r2SCAN+rVV10 gives the reaction Si-C + H2 → Si-H + H-C of one molecule with one Si-C bond in a-SiCN:H (39 at.% H, Si36N22C28H54) (at the transition state for a single 1.92 Å bond selected for its low TS energy, attacked Si coordinated by 2 N and 2 C, leaving C by 1 H and 3 Si at 93°, 102° and 146° to that bond) (remark: the glass is a bond-switching model; other bonds change too) an imaginary frequency ω_i of the unstable mode in an otherwise rigid glass of 1401 cm⁻¹, a Si–C distance (attacked atom to leaving atom) of 2.21 Å, a Si–H distance (attacked atom to the molecule's attacking atom) of 1.78 Å, a distance d(H–H) between the molecule's attacking atom and the atom being transferred of 1.02 Å and a separation between the departing carbon and the hydrogen being transferred of 1.46 Å.

r2SCAN+rVV10 predicts that the reaction Si-O + H2 → Si-H + H-O of one molecule with one Si-O bond in amorphous SiO2 (at one 1.65 Å bond picked for a low transition state, with the attacked Si bonded to 4 O, and the leaving O to 2 Si at an angle of 157° to the bond, at the transition state) (remark: a learned potential made the glass) has an imaginary frequency ω_i of the unstable mode in an otherwise rigid glass of 1009 cm⁻¹, a Si–O distance (attacked atom to leaving atom) of 2.00 Å, a Si–H distance (attacked atom to the molecule's attacking atom) of 1.68 Å, a distance d(H–H) between the molecule's attacking atom and the atom being transferred of 0.97 Å and a separation between the departing oxygen and the hydrogen being transferred of 1.26 Å.

r2SCAN+rVV10 gives the reaction Si-C + H2 → Si-H + H-C of one molecule with one Si-C bond in a-SiC:H with 42 at.% H (modeled as Si40C44H60) (at one 2.1 Å bond picked for a low product, with the attacked Si bonded to 4 C, and the leaving C to 4 Si at angles of 98°, 109° and 128° to the bond, at the transition state) (remark: the glass is a bond-switching model; other bonds change too) an imaginary frequency ω_i of the unstable mode in an otherwise rigid glass of 983 cm⁻¹, a Si–C distance (attacked atom to leaving atom) of 2.78 Å, a Si–H distance (attacked atom to the molecule's attacking atom) of 1.74 Å, a distance d(H–H) between the molecule's attacking atom and the atom being transferred of 0.91 Å and a separation between the departing carbon and the hydrogen being transferred of 1.64 Å.

r2SCAN+rVV10 predicts that the reaction Si-O + H2 → Si-H + H-O of one molecule with one Si-O bond in H-free amorphous silicon oxycarbide with 9 at.% C (Si42C10O64 model) (transition structure for scission of a representative 1.61 Å bond in a 121° Si–O–Si bridge, target Si bound to 4 O, departing O to 2 Si) (remark: the glass is a bond-switching model; the attacked bond doesn't fully break) has an imaginary frequency ω_i of the unstable mode in an otherwise rigid glass of 1069 cm⁻¹, a Si–O distance (attacked atom to leaving atom) of 1.78 Å, a Si–H distance (attacked atom to the molecule's attacking atom) of 1.66 Å, a distance d(H–H) between the molecule's attacking atom and the atom being transferred of 1.15 Å and a separation between the departing oxygen and the hydrogen being transferred of 1.13 Å.

r2SCAN+rVV10 predicts that the reaction Si-CH3 + H2O → Si-OH + CH4 of one molecule with one Si-CH3 bond in porous organosilicate glass (SiCOH) with two methyl groups to three Si (modelled as Si27C18O45H54) (at one 1.84 Å bond picked as typical, with the attacked Si bonded to 3 O and 1 C, and the leaving C to 3 H and 1 Si at angles of 110°, 111° and 111° to the bond, at the transition state) (remark: the glass is a bond-switching model) has an imaginary frequency ω_i of the unstable mode in an otherwise rigid glass of 1043 cm⁻¹, a Si–C distance (attacked atom to leaving atom) of 2.17 Å, a Si–O_mol distance at the attacked Si of 1.87 Å, a distance d(O–H) between the molecule's O and the H being transferred of 1.27 Å and a separation between the departing carbon and the hydrogen being transferred of 1.32 Å.

r2SCAN+rVV10 predicts that the reaction Si-N + H2O → Si-OH + H-N of one molecule with one Si-N bond in amorphous SiBCN with 8% H (modelled as Si28B24N54C8H10) (at one 1.74 Å bond picked as typical, with the attacked Si bonded to 4 N, and the leaving N to 1 B and 2 Si at angles of 116° and 121° to the bond, at the transition state) (remark: the glass is a bond-switching model; other bonds change too; the attacked bond doesn't fully break) has an imaginary frequency ω_i of the unstable mode in an otherwise rigid glass of 1086 cm⁻¹, a Si–N distance (attacked atom to leaving atom) of 1.91 Å, a Si–O_mol distance at the attacked Si of 1.85 Å, a distance d(O–H) between the molecule's O and the H being transferred of 1.29 Å and a separation between the departing nitrogen and the hydrogen being transferred of 1.24 Å.

r2SCAN+rVV10 predicts that the reaction Si-O + HF → Si-F + H-O of one molecule with one Si-O bond in a-SiOCN (11 at.% H, Si40O40N18C10H14 supercell) (at one 1.64 Å bond picked for a low product, with the attacked Si bonded to 3 O and 1 C, and the leaving O to 2 Si at an angle of 144° to the bond, at the transition state) (remark: the glass is a bond-switching model) has an imaginary frequency ω_i of the unstable mode in an otherwise rigid glass of 365 cm⁻¹, a Si–O distance (attacked atom to leaving atom) of 1.84 Å, a Si–F_mol distance at the attacked Si of 2.04 Å, a distance d(F–H) between the molecule's F and the H being transferred of 1.19 Å and a separation between the departing oxygen and the hydrogen being transferred of 1.16 Å.

r2SCAN+rVV10 predicts that the reaction Si-H + HF → Si-F + H2 of one molecule with one Si-H bond in SiN:H (amorphous, H content 20 at.%, model Si44N62H26) (at one 1.49 Å bond picked for a low product, with the attacked Si bonded to 1 H and 3 N, and the leaving H to 1 Si, at the transition state) (remark: the glass is a bond-switching model) has an imaginary frequency ω_i of the unstable mode in an otherwise rigid glass of 441 cm⁻¹, a Si–H distance (attacked atom to leaving atom) of 1.67 Å, a Si–F_mol distance at the attacked Si of 2.25 Å, a distance d(F–H) between the molecule's F and the H being transferred of 1.12 Å and a leaving-H to transferred-H distance of 1.02 Å.

r2SCAN+rVV10 gives the reaction Si-O + H2O → Si-OH + H-O of one molecule with one Si-O bond in methyl-terminated OSG (SiCOH) with Me/Si ≈ 0.33 (Si30C10O55H30 cell) (transition structure for scission of a representative 1.6 Å bond in a 145° Si–O–Si bridge, target Si bound to 4 O, departing O to 2 Si) (remark: the glass is a bond-switching model) an imaginary frequency ω_i of the unstable mode in an otherwise rigid glass of 759 cm⁻¹, a Si–O distance (attacked atom to leaving atom) of 1.91 Å, a Si–O_mol distance at the attacked Si of 1.75 Å, a distance d(O–H) between the molecule's O and the H being transferred of 1.25 Å and a separation between the departing oxygen and the hydrogen being transferred of 1.17 Å.

r2SCAN+rVV10 gives the reaction B-O + H2 → B-H + H-O of one molecule with one B-O bond in borophosphosilicate glass with a 3:2:14 molar ratio of boron to phosphorus to silicon (model composition Si28B6P4O75) (at one 1.37 Å bond picked for a low transition state, with the attacked B bonded to 3 O, and the leaving O to 1 B and 1 Si at an angle of 129° to the bond, at the transition state) (remark: the glass is a bond-switching model; the highest of 2 saddles) an imaginary frequency ω_i of the unstable mode in an otherwise rigid glass of 1349 cm⁻¹, a B–O distance (attacked atom to leaving atom) of 1.56 Å, a B–H distance (attacked atom to the molecule's attacking atom) of 1.36 Å, a distance d(H–H) between the molecule's attacking atom and the atom being transferred of 1.05 Å and a separation between the departing oxygen and the hydrogen being transferred of 1.26 Å.

r2SCAN+rVV10 predicts that the reaction P=O + H2O → P(OH)-OH of one molecule with one P=O bond in P-doped silica glass (PSG, atomic P/Si = 1/8, Si32P4O74 supercell) (at one 1.46 Å bond picked as typical, with the attacked P bonded to 4 O, and the double bond's O to 1 P, at the transition state) (remark: the glass is a bond-switching model) has an imaginary frequency ω_i of the unstable mode in an otherwise rigid glass of 957 cm⁻¹, a distance from the attacked P to the double bond's O of 1.55 Å, a P–O_mol distance at the attacked P of 2.04 Å, a distance d(O–H) between the molecule's O and the H being transferred of 1.32 Å and a distance from the double bond's O to the transferred H of 1.14 Å.